Within r²SCAN+rVV10, wurtzite GaN alloyed with Cr at 4.17% of the cation sites (stress-free, one quasi-random Ga46Cr2N48 cell) (remark: not checked against measurements; the gap is narrow, which makes responses unsure) is found to have a static dielectric constant perpendicular to c at fixed strain of 10.03 and a static relative permittivity ε_r along c at constant strain of 10.80.
Within hybrid DFT (HSE06), wurtzite ZnO with Li on 4.17% of the cation sites and compensating vacancies on 2.08% of the O sites (stress-free, one quasi-random Zn46Li2O47 cell) (remark: not checked against measurements) is found to have a static dielectric constant perpendicular to c at fixed strain of 7.93 and a static relative permittivity ε_r along c at constant strain of 8.97.
cation-deficient wurtzite Zn0.67Mg0.33O with 4.17% of cation sites vacant to compensate Ge on 4.17% of cation sites (stress-free, one quasi-random Zn28Mg16Ge2O48 cell) was studied in r²SCAN+rVV10 (remark: not checked against measurements), where its static dielectric constant perpendicular to c at fixed strain equals 7.45 and its static relative permittivity ε_r along c at constant strain equals 8.80.
wurtzite GaN with Mg on 16.7% of the cation sites and Sn on 16.7% of the cation sites (stress-free, one quasi-random Ga32Mg8Sn8N48 cell) was studied in r²SCAN+rVV10 (remark: not checked against measurements), where its static dielectric constant perpendicular to c at fixed strain equals 10.19 and its static relative permittivity ε_r along c at constant strain equals 11.38.